DFT results

We ran r2SCAN+rVV10 on a Bi atom occupying a Si lattice site in MnAlSi (space group I4mm, #107) (on 1 of 16 sublattice sites) and found that its net spin magnetic moment per cell is 1 Bohr magnetons and its maximum spin magnetic moment on a single atom is 0.303 Bohr magnetons.

We ran GGA-PBEsol on elemental ruthenium (space group R3̄m, #166) and found that its density of states N(E) averaged over approximately E_F ± 0.2 eV is 0.853 states/eV per atom and its mean Fermi speed is 5.486 10⁵ m/s.